| Formula | Space group | Functional | Result |
|---|---|---|---|
| tetragonal CaCoIn5 | P4/mmm, #123 | r2SCAN | plasma energy ħω_p 3.29 eV; Fermi velocity vF (rms) 5.35 ×10⁵ m/s; ρ·λ 26.2 ×10⁻¹⁶ Ω m²; smallest principal plasma frequency 3.22 eV; largest principal plasma frequency 3.33 eV; ρλ product along the best axis 25.9 ×10⁻¹⁶ Ω m² |
| orthorhombic ZrTi3 | Pmm2, #25 | r2SCAN | real part of the dielectric function at 633 nm -0.99; imaginary permittivity ε″ at 633 nm 32 |
| tetragonal BaGa2Sn2 | I4/mmm, #139 | r2SCAN | E_f -0.4 eV atom⁻¹ |
| In3Se | Cmmm | r²SCAN+rVV10 | principal EFG component Vzz at the Se site -11.3 ×10²¹ V/m²; (Vxx − Vyy)/Vzz at the Se site 0.66 |
| monoclinic La8CoRhPd2 | P2/m, #10 | r2SCAN | avg. Bader vol. (La) 29.8 Å³; avg. Bader vol. (Co) 28.4 Å³; avg. Bader vol. (Rh) 35.6 Å³; avg. Bader vol. (Pd) 37.8 Å³ |
| orthorhombic LaZnInSe3 | Cmcm, #63 | r²SCAN+rVV10 | electron effective mass m* 0.41 m_e |
| ZrVO4 | C2/m | r²SCAN+U | magnetic moment 0.0 μB/atom |
| orthorhombic BaMg2F7 | Cmmm, #65 | r2SCAN | avg. Bader vol. (Ba) 23.7 Å³; avg. Bader vol. (Mg) 4.5 Å³; avg. Bader vol. (F) 13.9 Å³ |